berndtite (SnS2) (P-3m1, #164), sheet, 2 layers thick by PBEsol+D3(BJ) -> directionally averaged hole effective mass (harmonic mean) 0.427 m₀